Calculated properties

compound & symmetry & case & method & remark & result & measured \\
\hline
manganese aluminum (MnAl) & - & film with its surfaces parallel to the (100) planes, ≈8-Å-thick layer with the outermost Al substituted by In, indices in the ordered crystal's lattice basis & r2SCAN & doubtful & work function 4.28 eV & - \\
CuSb3Sr2Zn2 & P63/mmc, hexagonal & Zn_Cu^{×} center, 48-site supercell & r2SCAN & - & average outward movement of the atoms coordinating the defect site 0.032 Å; displacement d_max of the most displaced host atom 0.074 Å & - \\
Ge4Ta3Zr2 & P21/c, monoclinic & (010) face, t_film = 10.4 Å & r2SCAN & - & work function 3.62 eV & - \\
Ca7In3O2 & Cmmm, orthorhombic & - & PBEsol & doubtful: it relaxed to a cell whose proportions differ from the given one's by over 8% & DOS within ~0.4 eV of EF 0.355 states/eV per atom & - \\
AgSnTe3Y & P21/m, monoclinic & - & HSE06 & - & a-axis lattice constant 8.870 Å; unit-cell edge length b 4.330 Å; cell length c 9.779 Å; calculated density 6.362 g/cc; avg. NN distance rNN 2.985 Å; conventional-cell β 104.0 degrees & - \\
CdMg2O6Sn3 & Cm, monoclinic & V_Mg^{×} center (site 2 of 2), pure-element reservoirs, 48-atom supercell & r²SCAN+D3(BJ) & - & defect formation enthalpy ΔHf 7.35 eV & - \\
Nb2Ta & I4/mmm, tetragonal & (001) face, t_film = 9.8 Å & r2SCAN & - & work function 3.60 eV & - \\
Fe5Hf6Ni & Immm, orthorhombic & V_Fe^{×} center (site 2 of 3), 24-site supercell & r2SCAN & - & DOS within ~0.4 eV of EF 0.544 states/eV per atom & - \\
AlNi2V & Fm-3m, cubic & (110) face, t_film = 6.1 Å & r2SCAN & - & avg. NN distance rNN 2.415 Å; film thickness measured between the outermost atomic centers 4.157 Å; minimum nearest-neighbour distance 2.364 Å & - \\
Li8O6Pt & R-3, rhombohedral & N_O center, N doping level: 16.7% & r²SCAN+rVV10 & - & computed HOMO-LUMO energy gap ΔEHL 0.791 eV & - \\
YAlGe & I4/mmm & La substituting for Y, 1 in 10 & HSE06 & doubtful: it includes the strain energy of another functional's geometry & substitution energy E_sub 0.20 eV & - \\
Nb2CSSe & P3m1 & sheet, 1 layer & r²SCAN+D3(BJ) & - & cleavage energy Ecl 0.56 J/m2 & - \\
ScZr4In & Cmmm & (010) surface, 14.1 Å film & HSE06 & - & DOS within ~0.2 eV of EF 1.272 states/eV per atom & - \\
In3S4 & P-1 & - & HSE06 & - & DOS within ~0.4 eV of EF 0.150 states/eV per atom & - \\
CuS3ScSn & P21/m, monoclinic & Hg_Cu center, 1 of 6 replaced & r2SCAN & doubtful & substitution energy E_sub 2.16 eV & - \\
FeGaPt3 & C2/c, monoclinic & (010) face, t_film = 21.7 Å & PBEsol & - & surface energy γ 2.18 J/m2 & - \\
tricalcium aluminate (Ca3Al2O6) & I4/mmm, tetragonal & (101) face, t_film = 3.6 Å & r2SCAN & - & valence band maximum below the vacuum level 5.72 eV & - \\
CdI2-type hafnium disulfide & - & Cu_Hf center, 1 of 9 replaced & r2SCAN & doubtful: the moment doesn't fit the electron count, so bands are partly filled on this k-mesh & computed widest gap in the density of states around EF 0.704 eV; computed HOMO-LUMO energy gap ΔEHL 0.000 eV & undoped HfS2 (P-3m1): band gap = 1.96 eV \\
α-nickel molybdate & C2/m, monoclinic & Pd_Ni center (site 2 of 2), 1 of 4 replaced & r2SCAN & - & substitution energy E_sub 2.63 eV & - \\
Al2BaTe4 & P4/nbm, tetragonal & (101) face, t_film = 7.8 Å & HSE06 & - & avg. NN distance rNN 2.673 Å; film thickness measured between the outermost atomic centers 7.149 Å; minimum nearest-neighbour distance 2.441 Å & - \\
F3Nb2O2 & C2/c, monoclinic & (001) face, t_film = 5.4 Å & SevenNet-0 (machine-learned potential) & - & surface energy γ 0.89 J/m2 & - \\
C4MoTi2Zr & R3m, rhombohedral & V_C^{×} center (next to 3 Mo and 3 Ti), 32-site supercell & HISS & doubtful: the average over energy may be far from the value at the Fermi level itself, and can even change the other way & DOS within ~0.4 eV of EF 0.200 states/eV per atom & - \\
Ge2N8SiSn3 & Cm, monoclinic & - & HSE06 & - & atomic volume 11.1 Å³ per atom & - \\
Mg2CdZnO4 & I-42m & (100) surface, 11.8 Å film & r²SCAN+D3(BJ)-ATM & - & electron affinity χ 5.95 eV & - \\